Computed values

At the LAK ΔSCF on r2SCAN geometries level, a metal with a share of the trapped electrons at interstitial H (charge -1; with two electrons trapped on metals) in amorphous In-Ga-Zn oxide (In:Ga:Zn = 2:1:3) (remark: not checked against measurements; a learned potential made the glass; some sites may ionize in a larger cell; most sites include a lasting rearrangement of the glass; most sites are probably less stable than at charge +1) shows a 1-standard-deviation spread of the Ga 2p XPS chemical shift over the 5 sites at which that atom is gallium of 0.20 eV.